First-principles data

According to GGA-PBE, the (100) surface of C11b NbSi2 (I4/mmm) (6.6 Å film) has a mean distance to the nearest neighbour of 2.557 Å, a distance between the film's outermost nuclei of 4.717 Å and a shortest distance between two atoms of 2.526 Å.
According to GGA-PBEsol, the (11-20) surface of L11 PtPd (R-3m) (5.5 Å film) has a mean distance to the nearest neighbour of 2.601 Å, a distance between the film's outermost nuclei of 4.140 Å and a shortest distance between two atoms of 2.551 Å.